Simulation summary

Y2SiCrO8 (space group I-4), at 4 GPa by revPBE0 → optical absorption threshold at 10 per micron 2.952 eV, power reflection coefficient at 589 nm 15.59 %, refractive index at 589 nm 2.305, extinction coefficient at 589 nm 0.000, refractive index at 193 nm 1.743, extinction coefficient at 193 nm 0.606
La2Zn5Sn3 (space group P-4m2, No. 115) by PBEsol (remark: without LO-TO splitting) → maximum zone-center phonon frequency (no LO-TO splitting) 212 cm⁻¹
ordered Cd0.4Zn0.6S0.4Te0.6 (space group R3m, No. 160), (0001)-plane biaxial strain: +2% by Stillinger-Weber (force field) → V/N 27.4 Å³/atom
MgPd2Ag (space group P4/mmm, No. 123) by r2SCAN+D3(BJ) → formation energy from the elements -0.45 eV per atom
cesium hexabromotungstate(IV) (space group Fm-3m, No. 225) by HSE06 → theoretical Eg 0.00 eV
Pd2AuIn (space group P4/mmm, No. 123) by r2SCAN → density 13.05 g/cm^3, average nearest-neighbor distance 2.839 Å, lattice parameter a 4.149 Å, unit cell dimension c 3.878 Å, ⟨dNN⟩ (Pd site, 12-fold coordination) 2.871 Å
LLF (space group P2/c, No. 13) by PBEsol → smallest separation between any lutetium atom and another atom 2.234 Å
NaPrRuH6 (space group P4/nmm) by r2SCAN → power reflection coefficient at 589 nm 17.09 %, refractive index at 589 nm 2.403, extinction coefficient at 589 nm 0.108, refractive index at 193 nm 1.864, extinction coefficient at 193 nm 1.335
Mg3IrO6 (space group R-3, No. 148) by vdW-DF-cx (remark: doubtful: it includes the strain energy of another functional's geometry) → formation energy from the elements -2.12 eV per atom
Cs3H2F (space group Cmcm, No. 63) by M06-SX (remark: doubtful: it includes the strain energy of another functional's geometry) → relative energy E_rel (reference: I4/mmm ordering) -2.963 meV per atom
Y3Ru2Al (space group P4/mmm, No. 123) by PET-OMat-S (machine-learned potential) → lowest zone-center optical phonon frequency (negative if imaginary) 69.88 cm⁻¹
FePt7Si2 (space group I4/mmm) by PBEsol → net magnetization 0.42 μB per atom
ordered Zr0.5Ti2.5Fe2Cu (space group I4/mmm, No. 139) by EAM (force field) → V/N 14.5 Å³/atom
MgAg2SnSe4 (space group I-42m, No. 121), (110)-plane biaxial strain: +1.5% by HSE06 → theoretical direct gap Eg,dir 1.011 eV, strain energy 2.822 meV per atom, average in-plane stress (σxx + σyy)/2 (tensile > 0) 1.105 GPa
calcium hafnate (space group R-3, No. 148) by PBEsol → GH 63.30 GPa, E_Hill 165.2 GPa, elastic stiffness constant C11 271.7 GPa, elastic stiffness constant C12 134.5 GPa, elastic stiffness constant C13 80.77 GPa
Pb3S2Te (space group C2/c, No. 15) by r2SCAN (remark: doubtful) → orientationally averaged effective hole mass (harmonic average) 0.151 mₑ